Simulation summary

## fluorinated monoclinic HfO2(-111), with 18.3 F per nm², reaction Hf(CH3CN)* + 4 F* → Hf vacancy + HfF4(CH3CN)(g) at a top Hf atom (originally bonded to already come out onto the surface, 6.3 Å from its site, and has 6 F), in a rebuilt form of the surface, 1.31 nm² cell
r²SCAN+rVV10 results
remark: not checked against measurements; the surface has many rebuilt forms, and lower ones may exist; the surface is metastable, as it has a lower form
energy to desorb the etch product: 3.36 eV